{"formula": "clean Ru(0001) surface", "case": "HfCl4 adsorbed on a full inhibitor layer of benzotriazole (bound by benzotriazole → C6H5N3*; 1.9 per nm²), less one molecule per cell,, 1.57 nm² cell", "xc": "r2SCAN+rVV10", "minimum Cl(molecule)–Ru(surface) distance [angstrom]": 2.50, "smallest separation between an Hf atom of the molecule and an N atom of an inhibitor [angstrom]": 2.14, "minimum Hf(molecule)–Ru(surface) distance [angstrom]": 2.63, "precursor Hf height above the top non-hydrogen atom of the undisturbed layer [angstrom]": 0.2, "net Bader charge of the adsorbed molecule [e]": -0.22}